PBEsol predicts that a (010)-oriented Ga$_2$AsN surface in Cm (16.0 Å film) has an ionization potential of 5.2 eV.